Calculated properties

Formula & Symmetry & Functional & Remark & Result \\
\hline
YMnFeAl2C & Pmmm & PBEsol & - & atomic volume 13.6 Å3/atom \\
Li$_6$PO$_5$F & F$\bar{4}$3m, cubic & r²SCAN & doubtful & directionally averaged hole effective mass (harmonic mean) 4.464 mₑ \\